DFT results

Task: estimate the G0W0 from r2SCAN result for RbGeH3 in Pnma.
Answer: theoretical direct–fundamental quasiparticle gap difference (G₀W₀, electron–hole interaction neglected) 0.00 eV

Q: What does r²SCAN give for NaNO3 in Ccc2?
A: The crystal density is 1.47 g/cm³ and the E_coh per atom is 3.82 eV atom⁻¹.
Experimentally, NaNO3 (R-3c) has a density of 2.25 g/cm³ (298 K) and a cohesive energy of 1795.4 kJ/mol (298 K).